DFT results

According to HSE06, an interstitial N2 molecule in amorphous InGaZnO4 of low density (5.53 g/cm³) (remark: a learned potential made the glass; not checked against measurements; a lower hop is often missed; one hop doesn't show how mobile it is) has a scatter (one standard deviation) among sites beside voids of the barrier for the easiest single jump of N2 to another position in charge state 0 of 1.09 eV.